r2SCAN run on monoclinic Gd5O4(SeO3)2Br3 (C2/m) finished: electron effective mass along [010] = 2.7 mₑ, electron m* at 9° relative to [10−1] = 13 mₑ, electron m* at 21° relative to [101] = 40 mₑ
r2SCAN+rVV10 run on monoclinic CsTcHCl6 (Cm) finished: electron m* at 21° relative to [101] = 14 mₑ, electron effective mass along [010] = 27 mₑ
r2SCAN run on trigonal Ba3CaAm2O9 (P-3m1) finished: me* in the ab plane = 15 mₑ
r2SCAN+U run on LiCrW2O8 (C2/c) finished: effective mass mn* for electrons 15° away from the c axis = 2.4 mₑ, electron effective mass along [010] = 4.3 mₑ, effective mass of conduction electrons along a direction inclined 15° to the reciprocal lattice vector a* = 5.3 mₑ
r2SCAN+rVV10 run on Tl3Nd2DyS6 (C2/m) finished: me* along a = 0.65 mₑ, electron effective mass along [010] = 0.74 mₑ, me* (⊥ ab) = 6.2 mₑ
r2SCAN+rVV10 run on hannayite ((NH4)2Mg3(HPO4)4·8H2O) finished: electron m* at 6° relative to [01−1] = 0.50 mₑ, electron m* at 27° relative to [111] = 0.51 mₑ, electron m* at 17° relative to [1−1−1] = 0.52 mₑ
r2SCAN+rVV10 run on monoclinic GaIrS3 (P21/m) finished: electron effective mass along [010] = 0.60 mₑ, effective mass of conduction electrons along a direction inclined 3° to the reciprocal lattice vector a* = 1.6 mₑ, effective mass mn* for electrons 3° away from the c axis = 2.9 mₑ
r2SCAN+rVV10 run on Rb3AuCl2 (I4/mmm) finished: me* in the ab plane = 0.33 mₑ
r2SCAN run on monoclinic Sr2Te3O8 (C2/c) finished: electron m* at 4° relative to [10−1] = 0.81 mₑ, electron effective mass along [010] = 2.9 mₑ, electron m* at 9° relative to [101] = 3.5 mₑ
r2SCAN+U run on monoclinic Li3Mo(PO4)2 (C2/m) finished: me* along a = 5.4 mₑ, electron effective mass along [010] = 6.4 mₑ, conduction-band effective mass along c = 20 mₑ
r2SCAN+U+rVV10 run on orthorhombic K2MoOCl5 (Pnma) finished: electron effective mass along [010] = 7.1 mₑ, conduction-band effective mass along c = 13 mₑ
r2SCAN run on monoclinic Na4P2S6 (C2/m) finished: electron mass 30° off the ab-plane normal = 0.51 mₑ, electron effective mass along [010] = 0.55 mₑ, effective electron mass at 30° to the a direction = 2.0 mₑ
r2SCAN+rVV10 run on monoclinic PmYCl3 (C2/m) finished: electron effective mass along [010] = 0.98 mₑ, effective mass mn* for electrons 7° away from the c axis = 1.6 mₑ, effective mass of conduction electrons along a direction inclined 7° to the reciprocal lattice vector a* = 9.6 mₑ
r2SCAN+rVV10 run on monoclinic La2SnSe4 (C2/m) finished: electron m* at 24° relative to [101] = 0.38 mₑ, electron effective mass along [010] = 0.56 mₑ, electron m* at 15° relative to [10−1] = 12 mₑ
r2SCAN run on orthorhombic RuAsP (Pmn21) finished: conduction-band effective mass along c = 0.48 mₑ, me* along a = 0.69 mₑ, electron effective mass along [010] = 1.9 mₑ
r2SCAN run on monoclinic NaTl2YF6 (C2/m) finished: electron effective mass m* parallel to the reciprocal axis a* = 0.29 mₑ, electron effective mass along [010] = 0.78 mₑ, conduction-band effective mass along c = 0.79 mₑ